DFT results

| compound | space group | case | method | remark | result |
|---|---|---|---|---|---|
| AlHF* → AlH* + F* on Rh(111) | - | - | RPBE//rev-vdW-DF2 | this method puts whole depositions too far uphill; a bond is so stretched that an adsorbate may be little more than its pieces | reaction energy with each species adsorbed separately 2.37 eV |
| Co(CH$_3$CH(CH$_3$)NCHCNCH(CH$_3$)CH$_3$) adsorbed on Si-terminated CoSi$_2$(111) | - | - | rev-vdW-DF2 | - | longest C–N bond in the adsorbed species 1.49 angstrom; internal Co-C bond length of the adsorbate 2.03 angstrom; internal Co-N bond length of the adsorbate 1.97 angstrom |
| amorphous oxide of In and Zn in the atomic ratio 1:3 | - | O atom (bonded to 2 In and 2 Zn; 3.34 Å from the defect) at an O vacancy (charge 0; the missing O was bonded to 3 In and 1 Zn; nearest metals In at 2.0 Å, In at 2.0 Å, In at 2.7 Å, Zn at 2.7 Å and Zn at 2.9 Å) | LAK on r2SCAN geometries | such values missed their lab check; a learned potential made the glass; it may ionize in a larger cell | electric quadrupole coupling constant C_Q of the O-17 nucleus 3.08 MHz |
| VP$_4$ | C2/c | - | RPBE//rev-vdW-DF2 | not checked against measurements | formation enthalpy at 298 K including harmonic vibrational contributions, with solid V and black phosphorus as reference states -0.355 eV atom⁻¹ |
| hydroxylated m-ZrO$_2$($\bar{1}$11) with 4.5 bridging OH/nm² | - | reaction O-H* + SiMe3(NMe2) → O-SiMe3* + HNMe2 (SiMe3(NMe2) = (dimethylamino)trimethylsilane), lateral cell area: 1.33 nm² | ωB97M-V//r2SCAN+rVV10 | not checked against measurements | E(adsorbed products) − E(separated reactants) -1.54 eV; ΔE$_{rxn}$ (separated reactants → separated products) -1.05 eV; ΔE$_{des}$ (gaseous product) 0.49 eV |
| gas-phase reaction Nb(SiH3)Cl4 → NbCl4 + SiH3 | - | - | a collision-limit estimate on r2SCAN-D4//PBE0-D3(BJ) | not checked against measurements | log10(k∞,max/s⁻¹) at 200 °C 3.2; log10(k∞,max/s⁻¹) at 300 °C 5.7; log10(k∞,max/s⁻¹) at 400 °C 7.5 |
| clean NiSi(010) (Pnma setting, b the shortest axis) | - | Si atom (in H7NSi3; bonded to 2 H and N, and to Si and Ni of the surface) of reacted trisilylamine (split into H7NSi3 (on Ni and Si), H (on Si) and H (on Ni)), surface coverage 0.89 nm⁻² | r2SCAN ΔSCF on r2SCAN+rVV10 geometries | its lab check passed, but had no case like this; the thin slab distorts; the surface is metastable, as it has a lower form; other products may be lower | E$_B$(Si 2p3/2) (E$_F$ = 0, calibrated to one experimental line) 100.67 eV; binding energy offset of the silicon 2p3/2 photoemission peak from the substrate's own peak 1.10 eV; initial-state term of ΔE$_B$(Si 2p3/2) relative to the substrate line 0.52 eV; relaxation contribution to the Si 2p3/2 chemical shift with respect to the substrate peak 0.58 eV |
| Si(001)-(2×1):H surface (termination intact outside the sites involved) | - | band of the twist of BH2 bonded to two Si (mixed with the wag of H bonded to B and Si; one mode per cell) at the reacting site after the step B2H6(g) → BH3* + BH3(g) (at the two atoms of one dimer (bare Si and bare Si)), lateral cell size 2.4 nm² | PBEsol | not checked against measurements; the product may have lower forms | IR band intensity per simulation cell (electric field along the surface normal) 0.0 km/mol |
| reaction CH$_2$CO* + O* → CHCO* + OH* on the Co(0001) surface | - | - | RPBE//rev-vdW-DF2 | - | activation energy E$_a$ (reference: reactants adsorbed separately) 1.02 eV |
| a-InGaZnO$_4$ cooled at a rate of 3 × 10¹² K/s | - | O atom (bonded to 2 In and 1 Ga; 3.02 Å from the defect) at an O vacancy holding two H (charge +2; as one H on metal and a hydroxyl; the missing O was bonded to 2 In and 1 Zn; nearest metals In at 2.1 Å, Zn at 2.1 Å, In at 2.2 Å, Ga at 2.9 Å and Zn at 3.4 Å) | HSE06 on r2SCAN geometries | such values missed their lab check; a learned potential made the glass | electric quadrupole coupling constant C_Q of the O-17 nucleus 5.37 MHz |
| TiAl | P4/mmm | substrate-free layer, 1.83 nm thick, parallel to the (001) plane, 9-atomic-layer film, symmetric Al termination, indexed in the four-atom cell setting | PBEsol on rescaled r2SCAN geometries | this method missed its lab check on elements' work functions | Φ 4.13 eV |
| α-GaN | - | hydrogen–fluorine defect pair (H$_{\mathrm{i}}$–F$_{\mathrm{i}}$), charge +1, spin 1/2, about C1 symmetry, nucleus: Ga with 4 N at 1.92 to 1.95 Å, 4.38 Å from the atom with the most spin | DD-PBE0 on HSE06 geometries | a lower, rearranged state exists | C$_Q$(⁶⁹Ga) 5.04 MHz; net unpaired spin inside the atomic Voronoi polyhedron 0.003 electrons |
| O vacancy in the interface region of SiO$_2$ on Si(001), model 2 | - | at a depth of 2.5 Å in amorphous SiO$_2$ from interface 1, 2-fold coordinated by Si | HSE06 | one site in one model; one charge is only metastable; this method missed its lab check | E$_t$ − E$_v$ (+2/+1), Si -0.43 eV; E$_C$ − E$_t$ (+2/+1, Si) 1.55 eV; +2/+1 trap level above the valence band edge of amorphous SiO$_2$ 3.34 eV; depth of the (+2/+1) defect level below the conduction band edge of amorphous SiO$_2$ 4.14 eV; E$_t$ − E$_v$ (+2/0), Si -1.25 eV; E$_C$ − E$_t$ (+2/0, Si) 2.38 eV |
| NH$_2$/NH-terminated β-Si$_3$N$_4$(0001) (6.0 NH$_2$ nm⁻², 6.0 NH nm⁻²) | - | band of the bend of NH bonded to two Si (2 modes per cell) at the reacting site before the step N-H* + Si(nPr)Cl3 → N-Si(nPr)Cl2* + HCl, lateral cell size 1.5 nm² | PBEsol | such values missed their lab check in r2SCAN+rVV10 | intensity-weighted centroid of the harmonic frequencies 1184 cm-1 |
| clean ruthenium (0001) surface | - | reaction HfCp(NMe2)3 → C11H22HfN3* + H* (by C-H scission; HfCp(NMe2)3 = (cyclopentadienyl)tris(dimethylamido)hafnium) at a full inhibitor layer of benzenethiol (bound by PhSH → C6H5* + S* + ½ H2; 1.9 per nm²), less one molecule per cell,, surface cell area 1.57 nm², p = 10 Pa | transition-state theory on r2SCAN+rVV10 | not checked against measurements; with estimated vibrations | Arrhenius activation energy of the surface reaction starting from the adsorbed state at 250 °C 0.69 eV; log10 A (s⁻¹), reaction from the adsorbed state, 250 °C 13.1; base-10 logarithm of the unimolecular rate constant from the adsorbed state in s⁻¹ at 250 °C 6.5; common logarithm of the rate coefficient for the reverse process (per second) at 250 °C 5.5; log10 of the reaction probability at 250 °C 0.0 |
| SiCl4 adsorbed on bare monoclinic HfO2(-111) | - | coverage 0.76 per nm², intact | ωB97M-V//r2SCAN+rVV10 | not checked against measurements; at best metastable, as a reacted form is lower in r2SCAN+rVV10 | energy of adsorption, negative when adsorption is favorable -1.92 eV |
| fluorine–cesium neutral-atom pair in isolation | - | ΔE = E$_{pair}$ − ΣE_atom, lowest electronic state identified | scalar-relativistic MP2 | not checked against measurements | potential energy of interaction with the atoms 0.5 Å apart 961.0 eV; potential energy of interaction with the atoms 0.6 Å apart 554.7 eV; potential energy of interaction with the atoms 0.7 Å apart 342.3 eV; potential energy of interaction with the atoms 0.8 Å apart 213.3 eV; potential energy of interaction with the atoms 0.9 Å apart 129.5 eV; potential energy of interaction with the atoms 1 Å apart 77.48 eV |
| β-ZrF$_4$(100) + 1 ZrF$_4$ unit | - | ligand transfer F* + SiCl4 → Cl* + SiFCl3, which hands Cl to the added Zr atom (originally bonded to 6 F), lateral cell area of 1.54 nm² | RPBE//r2SCAN+rVV10 | r2SCAN+rVV10 missed its lab check on barriers | intrinsic activation energy (relative to the adsorbed reactant) 0.72 eV; E$_{TS}$ − E$_{separated}$ reactants 1.04 eV; E$_{TS}$ − E$_{products}$(ads) 0.81 eV; overall barrier height with desorption, max(E$_j$ − E$_i$) for state j after state i 1.04 eV |
| acetylacetone (enol) adsorbed on bare MgO(100) | - | coverage 0.71 per nm², reacted: split into C5H7O2 (on Mg) and H (on O), 1 O-H bond opened | r2SCAN+rVV10 | other products may be lower | energy change on reactive adsorption of the gas-phase molecule (negative if exothermic) -1.45 eV |
| interstitial H in amorphous In-Ga-Zn oxide (In:Ga:Zn = 2:2:1) | - | mean over samples, Fermi level at the conduction band minimum, against ½H2 | r2SCAN | a learned potential made the glass; the activation energy is too high, to judge by measurements | sum of the lowest formation energy and the long-range migration barrier, charge +1 0.08 eV |
| hydrogen-terminated Ge(110) surface | - | reaction SiH3(g) + H* → SiH4(g) (abstraction by a radical) at a surface Ge atom, 1.36 nm² slab cell | r2SCAN+rVV10 | the surface has already gained unpaired spins | ZPE correction to the adsorption energy of the unreacted adsorbed state 0.07 eV |
| near-interface Si dangling-bond defect backed by one N and two C at nitrided SiO2 on 4H-SiC(11-20) | - | 0.6 Å into the 4H-SiC from interface 1, total charge 0, reaction: Si• + HCl → Si-Cl + H | r2SCAN+rVV10 | one path at one site in one model; not checked against measurements | energy at the top of the minimum-energy path relative to the unreacted neutral dangling bond and isolated HCl 0.46 eV; ΔE$_{rxn}$ (separated reactants → separated products) -0.19 eV |
| Mo(110) surface with a 1/2 ML (2×1) oxygen overlayer in threefold sites | - | N atom (in N2; bonded to N, and to Mo of the surface) of reacted N2O (split into N2 (on Mo) and O (on Mo)), surface coverage 0.89 nm⁻² | PBEsol ΔSCF on r2SCAN+rVV10 geometries | other products may be lower | E$_B$(N 1s) (E$_F$ = 0, calibrated to one experimental line) 400.23 eV |
| reaction 6 Al(N(CH3)2)3(g) + 1/2 [ScI3]2(g) → Al3Sc(s) + 3 AlI(g) + 18 CH3NCH2(g) + 9 H2(g) | - | - | optB88-vdW//rev-vdW-DF2 | this method missed its lab check, putting depositions too far uphill | reaction energy (electronic) 31.29 eV; reaction Gibbs energy at 200 °C with all gaseous species at partial pressures of 1 bar 11.05 eV; reaction Gibbs energy at 300 °C with all gaseous species at partial pressures of 1 bar 7.53 eV; reaction Gibbs energy at 400 °C with all gaseous species at partial pressures of 1 bar 3.98 eV |